PBE run on intermetallic TcMnBe2 [P4/nmm, tetragonal] finished: largest atomic moment = 2.71 μB, magnetisation = 0.00 T, size of the spin polarisation at Fermi level = 0.0 %, lead of parallel spins over the best other order = -63 meV per magnetic atom
r2SCAN run on sodium iron sulfide (NaFeS2) [I222, orthorhombic] finished: largest atomic moment = 3.34 μB, magnetisation = 0.00 T, lead of parallel spins over the best other order = -600 meV per magnetic atom